GGA-PBEsol predicts that ordered Zr₀.₂₅Ti₀.₇₅Si [Pm] (biaxial ε_∥ = +0.75%, (001) plane) has a density of states within about 0.2 eV of the Fermi energy of 0.303 states/eV per atom, a strain energy E_s of 1.399 meV/atom and an average in-plane stress (σ_xx + σ_yy)/2 (tensile > 0) of 2.116 GPa. GGA-PBEsol gives Mn2NiO3 [P-3m1] (-2.4% uniaxial strain along [0001], other dimensions held) an average nearest-neighbour interatomic distance of 2.091 Å, a shortest center-to-vertex distance in the O coordination polyhedron of 2.064 Å and a distance from O to its farthest first-shell neighbor of 2.169 Å. LDA predicts that TaWCo₆ [P4/mmm] (remark: doubtful) has a cell volume per atom of 11 A^3/atom. LDA gives ordered In₀.₂₅Ga₀.₇₅Se₀.₅S₀.₅ [P3m1] a harmonic average of the effective mass of holes over crystal directions of 0.230 mₑ. PBE+D4 predicts that AgCaAlAs2 [Pmmm] has an enthalpy of formation of 0.0 eV atom⁻¹. SevenNet-l3i5 (machine-learned potential) gives MgZn3Se4 [R-3m] a lowest optical phonon frequency at Γ (imaginary shown as negative) of -70.41 1/cm. GGA-PBE gives YB₆ [Pm-3m] a cell volume per atom of 10 A^3/atom. GGA-PBEsol gives Ga₃NPAs [Cm] a cell volume per atom of 18 A^3/atom.